formula & system & functional & remark & +2/0 trap level above the valence band edge of amorphous Si$_{3}$N$_{4}$ [eV] & 0/-2 trap level above the valence band edge of amorphous Si$_{3}$N$_{4}$ [eV] \\
\hline
a Si dangling bond (backed by three N) with P in place of the Si near the interface of SiO2 on Si3N4 & 6.8 Å into the amorphous Si3N4 from interface 1 & HSE06 hybrid DFT & one site in one model; this method missed its lab check & 1.62 & 3.32 \\